We ran r2SCAN+rVV10 on Hg substituting for Bi (Hg<sub>Bi</sub>) in Bi<sub>4</sub>Si<sub>3</sub>O<sub>12</sub> (I-43d, no. 220) (1 out of 8) and found that its net spin moment of the cell is 0.999 μB and its largest spin moment on one atom is 0.072 μB.
When a neutral Al-on-Sr antisite in SrAlSiN3 (P21) (48-atom cell) is calculated with LDA, the net spin moment of the cell is 0.999 μB and the largest spin moment on one atom is 0.149 μB.
We ran PBEsol on S substituting for Cl (S<sub>Cl</sub>) in CsClF<sub>2</sub> (C2/m, no. 12) (1 out of 8) and found that its net spin moment of the cell is 1 μB and its largest spin moment on one atom is 0.374 μB.
We ran r2SCAN+rVV10 on Rh substituting for Sn (Rh<sub>Sn</sub>) (site 2 of 2) in SnS<sub>2</sub> (tin sulfide) (R-3m, no. 166) (1 out of 12) and found that its net spin moment of the cell is 1 μB and its largest spin moment on one atom is 0.185 μB.
We ran r2SCAN+D3(BJ) on a neutral Sn monovacancy (V<sub>Sn</sub>) (site 1 of 2) in ordered Cd<sub>1.5</sub>Zn<sub>0.5</sub>SnO<sub>4</sub> (Pm, no. 6) (supercell size: 28 atoms) and found that its net spin moment of the cell is 4 μB and its largest spin moment on one atom is 0.790 μB.
When Pb substituting for In in In6Ga2PtO8 (Fm-3m) (1 in 12) is calculated with HSE06 (remark: doubtful), the net spin moment of the cell is 0.000 μB and the largest spin moment on one atom is 0.000 μB.
We ran vdW-DF2 on Zn substituting for Ag (3-fold site) in Ag4TeO4S (P213) (1 in 16) (remark: doubtful) and found that its net spin moment of the cell is 0.436 μB and its largest spin moment on one atom is 0.046 μB.
We ran r2SCAN+rVV10 on a neutral In monovacancy (V<sub>In</sub>) (next to 4 P) in In<sub>4</sub>NP<sub>3</sub> (Amm2, no. 38) (supercell size: 32 atoms) (remark: doubtful: the moment doesn't fit the electron count, so bands are partly filled on this k-mesh) and found that its net spin moment of the cell is 0.778 μB and its largest spin moment on one atom is 0.094 μB.
We ran PBEsol on a neutral Zn monovacancy (V<sub>Zn</sub>) (next to 1 S and 3 Se) in Cd<sub>5</sub>Zn<sub>2</sub>S<sub>6</sub>Se (R3m, no. 160) (supercell size: 42 atoms) (remark: doubtful: the moment doesn't fit the electron count, so bands are partly filled on this k-mesh) and found that its net spin moment of the cell is 0.958 μB and its largest spin moment on one atom is 0.122 μB.
We ran LDA on F substituting for O (F<sub>O</sub>) (site 1 of 2) in MoSn<sub>2</sub>O<sub>6</sub> (molybdenum tin oxide) (P4<sub>2</sub>/mnm, no. 136) (1 out of 24) (remark: doubtful: the moment doesn't fit the electron count, so bands are partly filled on this k-mesh) and found that its net spin moment of the cell is 6.525 μB and its largest spin moment on one atom is 1.962 μB.
We ran PBEsol on Ni substituting for Cu (Ni<sub>Cu</sub>) in chalcopyrite CuAlSe<sub>2</sub> (I-42d, no. 122) (dopant: Ni, 25%) and found that its net spin moment of the cell is 1 μB and its largest spin moment on one atom is 0.665 μB.
We ran r2SCAN on a neutral Ga monovacancy (V<sub>Ga</sub>) (next to 3 As and 1 P) in ordered In<sub>0.25</sub>Ga<sub>0.75</sub>P<sub>0.5</sub>As<sub>0.5</sub> (P3m1, no. 156) (supercell size: 32 atoms) (remark: doubtful: the moment doesn't fit the electron count, so bands are partly filled on this k-mesh) and found that its net spin moment of the cell is 1.108 μB and its largest spin moment on one atom is 0.284 μB.
We ran mTASK on Ag substituting for Cd (Ag<sub>Cd</sub>) in CdCrF<sub>6</sub> (cadmium chromium fluoride) (R-3, no. 148) (1 out of 4) and found that its net spin moment of the cell is 7 μB and its largest spin moment on one atom is 2.137 μB.
When a neutral F monovacancy (V<sub>F</sub>) in Na<sub>2</sub>SnF<sub>6</sub> (sodium tin fluoride) (P-31m, no. 162) (supercell size: 27 atoms) is calculated with PBEsol, the net spin moment of the cell is 1 μB and the largest spin moment on one atom is 0.153 μB.
We ran TASK on Tl substituting for Cd in Mg3CdS4 (P-43m) (1 in 8) and found that its net spin moment of the cell is 0.996 μB and its largest spin moment on one atom is 0.242 μB.
We ran WC on Au substituting for Hg (site 2 of 2) in CdHgTe2 (P3m1) (1 in 8) (remark: doubtful) and found that its net spin moment of the cell is 0.275 μB and its largest spin moment on one atom is 0.040 μB.
We ran r2SCAN on V substituting for Zn (site 3 of 3) in α-Zn3P2 (P42/nmc) (1 in 24) and found that its net spin moment of the cell is 3 μB and its largest spin moment on one atom is 2.266 μB.
We ran mBEEF on W substituting for In (W<sub>In</sub>) in CuInTe<sub>2</sub> (copper indium telluride) (I-42d, no. 122) (dopant: W, 10%) and found that its net spin moment of the cell is 1 μB and its largest spin moment on one atom is 0.752 μB.
We ran r2SCAN+rVV10 on a neutral O vacancy (site 2 of 6) in angelellite (Fe4As2O11) (P-1) (34-atom cell) (remark: not the ground state) and found that its net spin moment of the cell is 40 μB and its largest spin moment on one atom is 4.039 μB.
When Sb substituting for Sn (Sb<sub>Sn</sub>) in Al<sub>2</sub>SnWO<sub>8</sub> (aluminum tin tungsten oxide) (Cm, no. 8) (1 out of 4) is calculated with optB88-vdW, the net spin moment of the cell is 1.002 μB and the largest spin moment on one atom is 0.629 μB.
When neutral interstitial F (F<sub>i</sub>) in ordered K<sub>0.4</sub>Li<sub>0.6</sub>Br (C2/m, no. 12) (supercell size: 30 atoms) is calculated with PBEsol+D3(BJ), the net spin moment of the cell is 1 μB and the largest spin moment on one atom is 0.284 μB.
We ran r2SCAN on a neutral Be monovacancy (V<sub>Be</sub>) in SrBe<sub>2</sub>PAs (I4mm, no. 107) (supercell size: 25 atoms) (remark: doubtful: the moment doesn't fit the electron count, so bands are partly filled on this k-mesh) and found that its net spin moment of the cell is 0.678 μB and its largest spin moment on one atom is 0.066 μB.
When Sb substituting for S (Sb<sub>S</sub>) in Li<sub>2</sub>PbSnS<sub>2</sub>Se<sub>2</sub> (C2, no. 5) (1 out of 8) is calculated with PBEsol, the net spin moment of the cell is 1 μB and the largest spin moment on one atom is 0.315 μB.
When Co substituting for Si (Co<sub>Si</sub>) (site 3 of 4) in ordered Si<sub>0.5</sub>Ge<sub>0.5</sub> (R3, no. 146) (1 out of 24) is calculated with PBEsol (remark: doubtful: the moment doesn't fit the electron count, so bands are partly filled on this k-mesh), the net spin moment of the cell is 0.750 μB and the largest spin moment on one atom is 0.422 μB.